## (100) HfFeP surface (space group Pnma, orthorhombic), Hf-terminated, with Hf beneath and, on the other side, Fe-terminated, with P beneath
DFT (r2SCAN) results
surface energy averaged over both terminations: 2.34 J/m^2
average isotropic surface stress (positive = tensile): 1.9 N/m

## beta-AgVO3 (space group Cm, monoclinic), interstitial vanadium
r2SCAN with HSE06 band edges results
number of unpaired electrons in the +5 charge state: 0.00
number of unpaired electrons in the +4 charge state: 1
number of unpaired electrons in the +3 charge state: 2
number of unpaired electrons in the +2 charge state: 3
number of unpaired electrons in the +1 charge state: 4

## (110) CuInTeS surface (space group Cc, monoclinic), Te-terminated, with In beneath, from the bulk band edges
r2SCAN+rVV10 results
electron affinity χ: 4.4 eV

## Sr2NdTaO6 (space group P21/c), N on O's site, site 4e at 0.37 0.27 0.56
hybrid DFT (HSE06) results
remark: 4f levels left out
E(+3/+2) - E_VBM: 1.30 eV
E_CBM - E(+3/+2): 3.97 eV
E(0/−1) - E_VBM: 2.10 eV
E_CBM - E(0/−1): 3.17 eV

## yavapaiite-type SrGe(PO4)2 (space group C2/m, monoclinic), neutral V_O center, Wyckoff position 4i (0.23, 0, 0.55), O-rich limit
DFT (r2SCAN) results
ΔE_f: 4.4 eV

## BN (space group F-43m), Mg on B's site next to interstitial H
hybrid DFT (HSE06) results
E(+1/0) - E_VBM: 0.02 eV
E_CBM - E(+1/0): 5.78 eV
E(0/−2) - E_VBM: 4.79 eV
E_CBM - E(0/−2): 1.00 eV

## Li2TaNbO6 (space group R3), Li vacancy, site 3a at 0 0 0, in the growth that favours it most
r2SCAN with HSE06 band edges results
formation energy E_f of the defect with charge +2 for a Fermi level at the top of the valence band: 0.32 eV
formation energy E_f of the defect with charge -1 for a Fermi level at the top of the valence band: 3.15 eV

## Ni2NbAl (space group Fm-3m), (110) surface, ending in Ni2NbAl over Ni2NbAl
DFT (r2SCAN) results
surface energy σ: 2.1 J/m^2

## ferroelectric orthorhombic HfO2, nearest-neighbor Y_Hf–Zr_Hf pair
PBE0 results
remark: the host may rearrange around Y_Hf(+1)
binding energy (energy released on pairing) for (Y_Hf–Zr_Hf)⁺¹ formed from Y_Hf⁺¹ + Zr_Hf⁰: 0.02 eV

## ScGa3N4 (space group Cm, monoclinic), V_Sc center
r2SCAN with HSE06 band edges results
remark: further charges may be stable
number of unpaired electrons in the +3 charge state: 0.00
number of unpaired electrons in the +2 charge state: 1
number of unpaired electrons in the +1 charge state: 0.00
number of unpaired electrons in the 0 charge state: 3
number of unpaired electrons in the -1 charge state: 2
number of unpaired electrons in the -2 charge state: 1

## FeAl0.733Si0.267 (space group P4/mmm, tetragonal), statistically disordered mixed crystal
DFT (r2SCAN) results
mean Fe–Al NN distance: 2.49 Å
mean Fe–Si NN distance: 2.41 Å
⟨d_NN(Al–Al)⟩: 2.84 Å
mean Al–Si NN distance: 2.84 Å
⟨d_NN(Si–Si)⟩: 2.99 Å

## (10-12) PrAgPb surface (space group P6_3mc, hexagonal), terminated by half a layer of Ag, with Pb beneath
DFT (r2SCAN) results
E_vac − E_F: 3.8 eV

## Ba4Cu3Ge20 (space group Pm-3n), (100) surface, ending in 2 Ge over 6 Ge
DFT (r2SCAN) results
E_vac − E_F: 4.7 eV

## Mg2P2Se6 (space group R-3, rhombohedral), Br_Se center
DD-RSH-CAM results
E(+1/0) - E_VBM: 1.59 eV
E_CBM - E(+1/0): 1.84 eV
E(0/−1) - E_VBM: 1.77 eV
E_CBM - E(0/−1): 1.67 eV

## Ag2GeO3 (space group P2_12_12_1, orthorhombic), Ga_Ge center
r2SCAN with HSE06 band edges results
remark: further charges may be stable
zero-phonon line for electron capture in charge state 0: 0.72 eV
Franck-Condon shift d_FC for capture of an electron by a center of charge 0: 0.46 eV
mean energy of the phonons coupled to electron capture by a center of charge 0: 47 meV
Huang–Rhys factor (lower bound) for electron capture in the 0 charge state: 9.8
classical electron capture barrier for charge state 0: 0.04 eV

## (101) Ba2PdO2F2 surface (space group I4/mmm, tetragonal), terminated by half a layer of PdO, with F beneath
DFT (r2SCAN) results
outward relaxation of surface Pd atoms relative to the slab center: -0.26 Å
outward relaxation of surface O atoms relative to the slab center: -0.02 Å

## orthorhombic YF3, F diffusion via vacancies, singly positive
CCSD(T) embedded in RPA+ results
remark: not checked against measurements
single-hop energy barrier at the third-shortest hop distance of 2.58 Å: 0.29 eV

## CaGeSiO5 (space group C2/c, monoclinic), P_Si center
r2SCAN with HSE06 band edges results
remark: further charges may be stable
number of unpaired electrons in the +1 charge state: 0.00
number of unpaired electrons in the 0 charge state: 1

## α-Nb2C (space group Pnma, orthorhombic), Sb in dilute solid solution
DFT (r2SCAN) results
remark: it replaces Nb
enthalpy of solution at saturation: 3.48 eV
ΔV on adding the solute: 2.1 Å³ per solute atom

## rutile SnO2 (space group P4_2/mnm, tetragonal), Sb_Sn center
hybrid DFT (HSE06) results
remark: further charges may be stable
E(+1/0) - E_VBM: 2.82 eV
E_CBM - E(+1/0): 0.03 eV
experiment: SnO2 (P42/mnm): defect level below the conduction band 35 meV, or 0.035 eV (for Sb, donor)

## TeS (S fraction 0.373) (space group P3_121, trigonal), statistically disordered mixed crystal
hybrid DFT (HSE06) results
theoretical E_gap with SO coupling: 1.21 eV

## (11-20) Te2Se surface (space group P6_3mc, hexagonal), Te2Se-terminated, with Te2Se beneath, from the bulk band edges
r2SCAN+rVV10 results
ionization potential (IP): 5.2 eV

## GaBr (space group C2/m, monoclinic)
r2SCAN+rVV10 results
theoretical E_g (1L): 0.99 eV

## Hf6NiSb2 (space group P-62m), neutral Sb vacancy, Sb-rich
DFT (r2SCAN) results
ΔE_f: 4.4 eV

## Na3ScF6 (space group P21/c), (001) surface, ending in NaF over F, from the bulk band edges
hybrid DFT (HSE06) results
electron affinity χ: 0.0 eV

## AlSiP3 (space group Pnma, orthorhombic), Se_P center, growth environment most conducive to this defect, lattice site 4c (0.11, 0.25, 0.09)
r2SCAN with HSE06 band edges results
formation energy E_f of the defect with charge +1 for a Fermi level at the top of the valence band: 0.10 eV
formation energy E_f of the defect with charge 0 for a Fermi level at the top of the valence band: 0.96 eV
formation energy E_f of the defect with charge -1 for a Fermi level at the top of the valence band: 2.19 eV

## diamond cubic Si (space group Fd-3m), B on Si's site next to interstitial O
hybrid DFT (HSE06) results
total magnetic moment in charge state -1: 0 Bohr magnetons

## SbBiSe3 (space group Pnma, orthorhombic), statistically disordered mixed crystal
r2SCAN+rVV10 results
alloy formation energy relative to the end members: 0.9 meV/atom
mixing enthalpy interaction parameter: 0.009 eV per shared site
density: 6.69 g/cm³
relative volume deviation from Vegard's law: 0.3 %

## (10-11) TiNbC2 surface (space group R-3m, rhombohedral), terminated by half a layer of Ti, with C beneath
DFT (r2SCAN) results
outward relaxation of surface Ti atoms relative to the slab center: -0.20 Å

## Cu3AsSe2S2 (space group Fmm2), (010) surface, ending in Cu2Se2 over CuAsS2 and, on the other side, ending in CuAsS2 over Cu2Se2
DFT (r2SCAN) results
surface energy averaged over both terminations: 0.31 J/m^2
average isotropic surface stress (positive = tensile): 1.2 N/m

## (20-1) Mg2TaN3 surface (space group C2/c, monoclinic), Mg2TaN3-terminated, with Mg2TaN3 beneath, from the bulk band edges
hybrid DFT (HSE06) results
electron affinity χ: 2.5 eV

## orthorhombic ZnSiN2 (space group Pna21), Li on Zn's site
hybrid DFT (HSE06) results
remark: further charges may be stable
zero-phonon line for electron capture in charge state 0: 4.24 eV
Franck-Condon shift d_FC for capture of an electron by a center of charge 0: 0.85 eV
mean energy of the phonons coupled to electron capture by a center of charge 0: 75 meV
Huang–Rhys factor (lower bound) for electron capture in the 0 charge state: 11.3
classical electron capture barrier for charge state 0: 3.39 eV
peak emission energy E_em for electron capture at charge 0 (if radiative): 3.39 eV